Within PET-MAD-S 1.6 (machine-learned potential), Vac_{Pt}⁰ in Ba4Br2PdPt (P2/m, No. 10) (pure-element reservoirs, 32-atom supercell) is found to have a formation enthalpy of 2.03 eV.